Simulation summary

a-SiO<sub>2</sub> with 4.1 F/nm², (dimethylamino)trimethylsilane adsorbed, lateral cell area: 1.45 nm² / r²SCAN+rVV10 (remark: one patch of a glass that a learned potential made; the slab has a lower form) / adsorption-induced dipole moment per cell, positive if its positive end points away from the surface 0.12 e Å / zero-point energy correction to the adsorption energy 0.04 eV / entropy change on adsorption (harmonic approximation, 250 °C, 1 bar) -188 J/(mol K)